Task: estimate the r2SCAN+rVV10 result for the reaction 1/2 H2(g) → H(surface) on rearranged form of bare β-Si3N4(0001), after adsorbing 4.0 H per nm² (1.50 nm² cell) (remark: not checked against measurements; its edge-sharing tetrahedra may be unusually reactive).
Answer: average reaction energy from zero to this coverage -1.43 eV and average ΔE of reaction over the coverage range from 2.7 per nm² to the present coverage -1.43 eV

Task: estimate the rev-vdW-DF2 result for the reaction Ta((CH3)3CN)(N(CH3)2)(NH3)* → Ta((CH3)3CN)(N(CH3)2)(NH2)* + H* on N-terminated ε-TaN(10-11) (remark: this method missed its lab check).
Answer: Ea from the adsorbed reactant 0.55 eV

Q: What does r2SCAN on r2SCAN+rVV10 geometries give for a surface O atom (bonded to H and 2 La; 0.2 Å above the adsorbate-free surface's top heavy atom) beside reacted F2 (split into 2 × F (on La)) on La2O3(0001) (hexagonal, hydroxylated, 10.0 OH/nm²) (coverage = 0.83/nm2) (remark: one of several forms of this termination; the surface is metastable, as it has a lower form; other products may be lower)?
A: The ground-state q_Bader(O) is -1.35 e.

Task: estimate the HSE06 result for a vacancy on an N site with O incorporated, near the interface of SiO2 on Si3N4 (0.7 Å into the a-Si3N4 from interface 1) (remark: one site in one model).
Answer: net spin polarization N↑ − N↓ in charge state -1 0.00 μB, O–Si bond length, the shortest bond of the O atom, in charge state -1 1.632 Å and q_IAO(O), charge state -1 -0.93 e